r²SCAN gives tetragonal F2 Mn1 S2 Sr2 in P-4m2, tetragonal a cell parameter a of 3.923 Å and a lattice parameter c of 8.891 Å.
HSEsol predicts that a (1 1 0)-oriented surface of tetragonal Cu4 Pd4 Pt1 in I4/mmm, tetragonal (11.4 Å film) (remark: doubtful: it includes the strain energy of another functional's geometry) has a surface energy σ of 1.68 J/m².
r²SCAN gives the (11-20) surface of LaRuCo2 in R3m (4.1 Å film) an electronic DOS in a window of about ±0.2 eV centered on the Fermi energy of 0.661 states/eV per atom, an electron spin polarization in an energy window around EF of -28.90 % and a largest local magnetic moment (spin contribution) of 2.071 Bohr magnetons.
r²SCAN gives HfSnS2 in R-3m a formation energy from the elements of -1.23 eV atom⁻¹.